Simulation summary

Within r²SCAN, Al₃GaP₃As (Pm, monoclinic) is found to have a formation energy per atom of -0.66 eV per atom.

Within optB88-vdW, GaPdBa (P4/nmm, tetragonal) (remark: doubtful: it includes the strain energy of another functional's geometry) is found to have a formation energy per atom of -0.63 eV per atom.

AlGa₂MgCa (I4̄m2, tetragonal) was studied in HSE06 (remark: doubtful: it includes the strain energy of another functional's geometry), where its formation energy per atom equals -0.38 eV per atom.

Zn₃ZrTi₂ (P4/mmm, tetragonal) was studied in r2SCAN+SOC, where its formation energy per atom equals -0.26 eV per atom.

Pb2Cd3S3Te2 (R3m) was studied in PET-OMat-S (machine-learned potential), where its formation energy per atom equals -0.44 eV per atom.

IrRuTiMg (F4̄3m, cubic) was studied in OFR2, where its formation energy per atom equals -0.57 eV per atom.

Within N12, Cu₃La₂Si (Pmm2, orthorhombic) is found to have a formation energy per atom of -0.39 eV per atom.

Within HSE06, CuRbSeTe₂ (C2/c, monoclinic) (remark: doubtful: it includes the strain energy of another functional's geometry) is found to have a formation energy per atom of -0.41 eV per atom.

Within MACE-MPA-0 (machine-learned potential), ScYRb₂S₄ (P2/m, monoclinic) is found to have a formation energy per atom of -1.78 eV per atom.

Within BEEF-vdW, RbKH₂I₄ (I422, tetragonal) is found to have a formation energy per atom of -0.89 eV per atom.

strontium zincate (R3̄m, rhombohedral) was studied in PBEsol+D3(BJ), where its formation energy per atom equals -2.06 eV per atom.

ZnRh₂Hf (Pmmm, orthorhombic) was studied in optB86b-vdW, where its formation energy per atom equals -0.80 eV per atom.

Al₂In₂P₃As (R3m, rhombohedral) was studied in HSE06, where its formation energy per atom equals -0.49 eV per atom.

Within LDA, MoWTa₂N₄ (P3m1, trigonal) (remark: doubtful: it includes the strain energy of another functional's geometry) is found to have a formation energy per atom of -1.07 eV per atom.

AgPt₂B (P3̄m1, trigonal) was studied in LDA, where its formation energy per atom equals -0.10 eV per atom.

W₂VZrN₂ (Amm2, orthorhombic) was studied in HSE06, where its formation energy per atom equals -0.52 eV per atom.

Within PET-OMat-S (machine-learned potential), In₂Au₄AsBi (I4/mmm, tetragonal) (remark: doubtful: it relaxed to a cell whose proportions differ from the given one's by over 8%) is found to have a formation energy per atom of -0.03 eV per atom.

In₅Cd (P4/mmm, tetragonal) was studied in PBEsol, where its formation energy per atom equals 0.01 eV per atom.

Within AM05, Sn₂Cu₂Ni (P6̄m2, hexagonal) is found to have a formation energy per atom of -0.15 eV per atom.

Within HSE06, Hf2Ni2GaSb (I-42d) is found to have a formation energy per atom of -0.77 eV per atom.

Within PET-OMAD-S (machine-learned potential), InGa2AlSbP3 (Pm) is found to have a formation energy per atom of -0.29 eV per atom.

Sc4Se5S (Pm) was studied in PET-MAD-S 1.6 (machine-learned potential), where its formation energy per atom equals -1.99 eV per atom.

InNb₂ (I4/mmm, tetragonal) was studied in PET-OMat-S (machine-learned potential), where its formation energy per atom equals 0.02 eV per atom.

ZnSc2GeN4 (I-4) was studied in WC (remark: doubtful: it includes the strain energy of another functional's geometry), where its formation energy per atom equals -0.97 eV per atom.